Computed values

PBEsol on r²SCAN geometries run on cubic platinum dialuminide (#225), niobium impurity atoms dissolved, rich limits set by the pure elements or spontaneous vacancies, ignoring other compounds (remark: the same calculation in r2SCAN missed its lab check) finished: activation energy for Al-vacancy-mediated diffusion at equilibrium under Pt-rich conditions, referenced to the most stable site = 2.27 eV, activation energy for Al-vacancy-mediated diffusion at equilibrium under Al-rich conditions, referenced to the most stable site = 3.57 eV
PBEsol on r²SCAN geometries run on tetragonal Al₃Ru₂ (#139), potassium impurity atoms dissolved, rich limits set by the pure elements or spontaneous vacancies, ignoring other compounds (remark: the same calculation in r2SCAN missed its lab check; this route is in doubt) finished: activation energy for Al-vacancy-mediated diffusion at equilibrium under Ru-rich conditions, referenced to the most stable site = 2.97 eV, activation energy for Al-vacancy-mediated diffusion at equilibrium under Al-rich conditions, referenced to the most stable site = 5.82 eV
PBEsol on r²SCAN geometries run on RhAl (Pm-3m), dissolved Si, rich limits set by the pure elements or spontaneous vacancies, ignoring other compounds (remark: the same calculation in r2SCAN missed its lab check) finished: activation energy for Al-vacancy-mediated diffusion at equilibrium under Rh-rich conditions, referenced to the most stable site = 1.99 eV, activation energy for Al-vacancy-mediated diffusion at equilibrium under Al-rich conditions, referenced to the most stable site = 3.92 eV